PBEsol predicts that S at the C position (next to 5 Ta and 1 Ti) in TiTa3C4 [C2/m] (doped with 6.25% sulfur) has a DOS within ~0.4 eV of E_F of 0.315 states/eV per atom.

PBEsol predicts that N at the C position (next to 3 Mo and 3 Ti) in Al2Mo3TiC2 [P3m1] (1-in-8 replacement) has a DOS within ~0.4 eV of E_F of 0.457 states/eV per atom.